First-principles data

* amorphous Zr53Hf32Si15 oxynitride with 38% N: r2SCAN with HSE06's shift (remark: a learned potential made the glass) calculated Tauc band gap 3.52 eV, refractive index at 633 nm 2.372
* amorphous Ba–Zr–Hf–O–N (14.8 at.% Ba, 13.6 at.% Zr, 12.8 at.% Hf, 41.1 at.% O and 17.6 at.% N): r2SCAN+rVV10 (remark: a learned potential made the glass) density (d) 6.476 g/cc, elastic modulus 82.9 GPa, average cation coordination 5.91, average bond distance 2.388 Å, formation energy per atom (E_form) -2.88 eV/atom